compound & space group & system & functional & result \\
\hline
YAgOSe & R-3m & (11-20) surface, 3.9 Å film & HISS & calculated direct gap E$_g$,dir 2.736 eV \\
As1 Ca2 H1 & P4/nmm & - & GW (G₀W₀@r2SCAN) & calculated direct gap E$_g$,dir 2.665 eV \\
(100) tetragonal BaO$_2$ surface & - & 20.8-Å-thick slab & HSE12 & calculated direct gap E$_g$,dir 3.526 eV \\
Mo1 S1 Se1 & R3m & two-dimensional (2D) nanosheet, 1 monolayer & HISS & calculated direct gap E$_g$,dir 2.202 eV; directional harmonic mean hole mass ⟨1/m$_h$*⟩⁻¹ 0.500 m₀ \\